{"formula": "Mg2CdZnS4 (magnesium cadmium zinc sulfide)", "sg": "I-42m", "xc": "HSE06 hybrid DFT", "lattice thermal conductivity in its best direction at 300 K by the Boltzmann equation in HSE06 [W/(m K)]": 11.54, "rise in the lattice thermal conductivity in HSE06 at 300 K with one isotope of each element [%]": 3.19}
{"formula": "chalcopyrite cadmium tin phosphide", "xc": "HSE06 hybrid DFT", "lattice thermal conductivity in its best direction at 300 K by the Boltzmann equation in HSE06 [W/(m K)]": 20.40}
{"formula": "Na2CdSnS4", "sg": "I-4", "xc": "HSE06 hybrid DFT", "lattice thermal conductivity in its best direction at 300 K by the Boltzmann equation in HSE06 [W/(m K)]": 2.53, "rise in the lattice thermal conductivity in HSE06 at 300 K with one isotope of each element [%]": 0.5}
{"formula": "Cd4ZnTe5 (cadmium zinc telluride)", "sg": "I-4", "case": "temperature: 300, grain: 20", "xc": "HSE06 hybrid DFT", "lattice thermal conductivity in its best direction at 300 K by the Boltzmann equation in HSE06 [W/(m K)]": 5.25, "mean lattice thermal conductivity with one isotope of each element at 300 K by the Boltzmann equation in HSE06 [W/(m K)]": 5.19, "share of the heat-carrying phonons' scattering that is by four-phonon collisions at 300 K by the Boltzmann equation in HSE06 [%]": 17.9, "free path beyond which half of the heat is carried at 300 K by the Boltzmann equation in HSE06 [nm]": 211.9, "lattice thermal conductivity along a at 300 K by the Boltzmann equation in HSE06 [W/(m K)]": 5.25, "lattice thermal conductivity along b at 300 K by the Boltzmann equation in HSE06 [W/(m K)]": 5.25}
{"formula": "Mg2ZnN2 (magnesium zinc nitride)", "sg": "I4/mmm", "xc": "HSE06 hybrid DFT", "lattice thermal conductivity in its best direction at 300 K by the Boltzmann equation in HSE06 [W/(m K)]": 19.04}
{"formula": "Mg2Ge3O8", "sg": "C2/m", "case": "temperature: 300", "xc": "HSE06 hybrid DFT", "lattice thermal conductivity in its best direction at 300 K by the Boltzmann equation in HSE06 [W/(m K)]": 24.04, "mean lattice thermal conductivity with one isotope of each element at 300 K by the Boltzmann equation in HSE06 [W/(m K)]": 19.14, "share of the heat-carrying phonons' scattering that is by four-phonon collisions at 300 K by the Boltzmann equation in HSE06 [%]": 2.7, "free path beyond which half of the heat is carried at 300 K by the Boltzmann equation in HSE06 [nm]": 84.1, "lattice thermal conductivity along a at 300 K by the Boltzmann equation in HSE06 [W/(m K)]": 14.30, "lattice thermal conductivity along b at 300 K by the Boltzmann equation in HSE06 [W/(m K)]": 18.08}
{"formula": "CuIn2PS2", "sg": "I-4m2", "case": "temperature: 300", "xc": "HSE06 hybrid DFT", "lattice thermal conductivity in its best direction at 300 K by the Boltzmann equation in HSE06 [W/(m K)]": 8.83, "mean lattice thermal conductivity with one isotope of each element at 300 K by the Boltzmann equation in HSE06 [W/(m K)]": 8.33, "share of the heat-carrying phonons' scattering that is by four-phonon collisions at 300 K by the Boltzmann equation in HSE06 [%]": 21.1, "free path beyond which half of the heat is carried at 300 K by the Boltzmann equation in HSE06 [nm]": 213.8, "lattice thermal conductivity along a at 300 K by the Boltzmann equation in HSE06 [W/(m K)]": 8.83, "lattice thermal conductivity along b at 300 K by the Boltzmann equation in HSE06 [W/(m K)]": 8.83}
{"formula": "CrSbO4 (chromium antimonate)", "sg": "Cmmm", "case": "temperature: 300", "xc": "HSE06 hybrid DFT", "remark": "without scattering by spins", "lattice thermal conductivity in its best direction at 300 K by the Boltzmann equation in HSE06 [W/(m K)]": 79.72, "mean lattice thermal conductivity with one isotope of each element at 300 K by the Boltzmann equation in HSE06 [W/(m K)]": 55.71, "lattice thermal conductivity along a at 300 K by the Boltzmann equation in HSE06 [W/(m K)]": 49.16, "lattice thermal conductivity along b at 300 K by the Boltzmann equation in HSE06 [W/(m K)]": 35.78, "lattice thermal conductivity along c at 300 K by the Boltzmann equation in HSE06 [W/(m K)]": 79.72}